First-principles data

Q: What does DFT-r2SCAN give for the (110) facet of Mg₃Pt₂Zr (Pmc2₁) (11.2 Å thick film)?
A: The average nearest-neighbor distance is 2.659 Å, the slab thickness d between the centres of the outermost atoms is 10.00 Å and the min. internuclear distance is 2.561 Å.

Q: What does DFT-r2SCAN give for the (10-11) facet of Hf₆Zn₇ (R-3m) (13.3 Å thick film)?
A: The average nearest-neighbor distance is 2.701 Å, the slab thickness d between the centres of the outermost atoms is 12.57 Å and the min. internuclear distance is 2.542 Å.

Q: What does DFT-HSE06 give for the (010) facet of cadmium germanium nitride (Pna2₁) (3.4 Å thick film)?
A: The average nearest-neighbor distance is 1.851 Å, the slab thickness d between the centres of the outermost atoms is 2.161 Å and the min. internuclear distance is 1.746 Å.

Task: estimate the DFT-PBEsol result for the (110) facet of Co₂GeRuSi₂ (P4mm) (6.1 Å thick film).
Answer: average nearest-neighbor distance 2.376 Å, slab thickness d between the centres of the outermost atoms 4.652 Å and min. internuclear distance 2.259 Å

Q: What does DFT-r2SCAN give for the (001) facet of MgN₃Zr₂ (Pnma) (9.5 Å thick film)?
A: The average nearest-neighbor distance is 2.127 Å, the slab thickness d between the centres of the outermost atoms is 7.878 Å and the min. internuclear distance is 2.083 Å.

Task: estimate the DFT-r2SCAN result for the (100) facet of Hf₂In₃Mg (Cmmm) (6.2 Å thick film).
Answer: average nearest-neighbor distance 3.030 Å, slab thickness d between the centres of the outermost atoms 4.704 Å and min. internuclear distance 2.969 Å

Q: What does DFT-PBEsol give for the (0001) facet of Ni₂Se₃ (R-3c) (13.0 Å thick film)?
A: The average nearest-neighbor distance is 2.369 Å, the slab thickness d between the centres of the outermost atoms is 10.13 Å and the min. internuclear distance is 2.357 Å.

Q: What does DFT-r2SCAN give for the (11-20) facet of Ag₄AuIn (P3m1) (7.4 Å thick film)?
A: The average nearest-neighbor distance is 2.796 Å, the slab thickness d between the centres of the outermost atoms is 6.857 Å and the min. internuclear distance is 2.657 Å.

Q: What does DFT-PBEsol give for a (100) surface slab of MoTa₃W₂ (~8 Å thick, indexed on the ordered crystal's axes, outermost W replaced by Nb)?
A: The average nearest-neighbor distance is 2.644 Å, the geometric thickness (center to center of the outermost atoms) is 7.088 Å and the nearest-neighbour separation between a substitutional atom and the host film is 2.567 Å.

Q: What does DFT-HSE06 give for the (100) surface of Mg2Cd3S5 (I-4m2) (6.1 Å film)?
A: The average nearest-neighbor distance is 2.444 Å, the slab thickness d between the centres of the outermost atoms is 4.396 Å and the min. internuclear distance is 2.368 Å.

Q: What does DFT-r2SCAN give for the (10-10) facet of delafossite copper gallium oxide (5.1 Å thick film)?
A: The average nearest-neighbor distance is 1.808 Å, the slab thickness d between the centres of the outermost atoms is 5.904 Å and the min. internuclear distance is 1.724 Å.

Task: estimate the DFT-r2SCAN result for the (11-20) surface of rhombohedral BaCeO3 (R-3c) (9.4 Å film).
Answer: average nearest-neighbor distance 2.275 Å, slab thickness d between the centres of the outermost atoms 8.072 Å and min. internuclear distance 2.039 Å